[binary-encounter-Bethe (BEB) theory on Hartree-Fock orbitals with an ωB97M-V threshold] gaseous RuOI2, name: diiodooxoruthenium (remark: not checked against measurements; Hartree-Fock's electronic state may differ from DFT's; a ground state's spin is unsure): Maxwellian-averaged ionization rate coefficient at an electron temperature of 2 eV = 6.5e-16 m³/s, Maxwellian-averaged ionization rate coefficient at an electron temperature of 3 eV = 4.7e-15 m³/s, Maxwellian-averaged ionization rate coefficient at an electron temperature of 5 eV = 2.7e-14 m³/s, Maxwellian-averaged ionization rate coefficient at an electron temperature of 10 eV = 1.2e-13 m³/s
[binary-encounter-Bethe (BEB) theory on Hartree-Fock orbitals with an ωB97M-V threshold] gaseous SnMe3(NCO), name: (isocyanato)trimethyltin (remark: not checked against measurements): Maxwellian-averaged ionization rate coefficient at an electron temperature of 2 eV = 2.7e-16 m³/s, Maxwellian-averaged ionization rate coefficient at an electron temperature of 3 eV = 2.4e-15 m³/s, Maxwellian-averaged ionization rate coefficient at an electron temperature of 5 eV = 1.8e-14 m³/s, Maxwellian-averaged ionization rate coefficient at an electron temperature of 10 eV = 1e-13 m³/s
[binary-encounter-Bethe (BEB) theory on Hartree-Fock orbitals with an ωB97M-V threshold] gaseous Si2Cl6, name: hexachlorodisilane (HCDS) (remark: not checked against measurements): Maxwellian-averaged ionization rate coefficient at an electron temperature of 2 eV = 2.6e-16 m³/s, Maxwellian-averaged ionization rate coefficient at an electron temperature of 3 eV = 2.9e-15 m³/s, Maxwellian-averaged ionization rate coefficient at an electron temperature of 5 eV = 2.4e-14 m³/s, Maxwellian-averaged ionization rate coefficient at an electron temperature of 10 eV = 1.4e-13 m³/s
[binary-encounter-Bethe (BEB) theory on Hartree-Fock orbitals with an ωB97M-V threshold] gaseous ZnMe(NCO), name: (isocyanato)(methyl)zinc (remark: not checked against measurements): Maxwellian-averaged ionization rate coefficient at an electron temperature of 2 eV = 1.8e-16 m³/s, Maxwellian-averaged ionization rate coefficient at an electron temperature of 3 eV = 1.6e-15 m³/s, Maxwellian-averaged ionization rate coefficient at an electron temperature of 5 eV = 1.1e-14 m³/s, Maxwellian-averaged ionization rate coefficient at an electron temperature of 10 eV = 6e-14 m³/s
[binary-encounter-Bethe (BEB) theory on Hartree-Fock orbitals with an ωB97M-V threshold] gaseous PtBr3, name: platinum tribromide (remark: not checked against measurements; Hartree-Fock's electronic state may differ from DFT's): Maxwellian-averaged ionization rate coefficient at an electron temperature of 2 eV = 4.1e-16 m³/s, Maxwellian-averaged ionization rate coefficient at an electron temperature of 3 eV = 3.6e-15 m³/s, Maxwellian-averaged ionization rate coefficient at an electron temperature of 5 eV = 2.4e-14 m³/s, Maxwellian-averaged ionization rate coefficient at an electron temperature of 10 eV = 1.2e-13 m³/s
[binary-encounter-Bethe (BEB) theory on Hartree-Fock orbitals with an ωB97M-V threshold] gaseous TaCl4(OAc), name: (acetato)tetrachlorotantalum (remark: not checked against measurements; Hartree-Fock's electronic state may differ from DFT's): Maxwellian-averaged ionization rate coefficient at an electron temperature of 2 eV = 2.2e-16 m³/s, Maxwellian-averaged ionization rate coefficient at an electron temperature of 3 eV = 2.5e-15 m³/s, Maxwellian-averaged ionization rate coefficient at an electron temperature of 5 eV = 2.1e-14 m³/s, Maxwellian-averaged ionization rate coefficient at an electron temperature of 10 eV = 1.3e-13 m³/s
[binary-encounter-Bethe (BEB) theory on Hartree-Fock orbitals with an ωB97M-V threshold] gaseous SnMe3(OPh), name: trimethyl(phenoxo)tin (remark: not checked against measurements): Maxwellian-averaged ionization rate coefficient at an electron temperature of 2 eV = 9.9e-16 m³/s, Maxwellian-averaged ionization rate coefficient at an electron temperature of 3 eV = 6.4e-15 m³/s, Maxwellian-averaged ionization rate coefficient at an electron temperature of 5 eV = 3.7e-14 m³/s, Maxwellian-averaged ionization rate coefficient at an electron temperature of 10 eV = 1.8e-13 m³/s
[binary-encounter-Bethe (BEB) theory on Hartree-Fock orbitals with an ωB97M-V threshold] gaseous TiCpH3, name: (cyclopentadienyl)trihydridotitanium (remark: not checked against measurements; Hartree-Fock's electronic state may differ from DFT's): Maxwellian-averaged ionization rate coefficient at an electron temperature of 2 eV = 4.4e-16 m³/s, Maxwellian-averaged ionization rate coefficient at an electron temperature of 3 eV = 3.4e-15 m³/s, Maxwellian-averaged ionization rate coefficient at an electron temperature of 5 eV = 2.1e-14 m³/s, Maxwellian-averaged ionization rate coefficient at an electron temperature of 10 eV = 1.1e-13 m³/s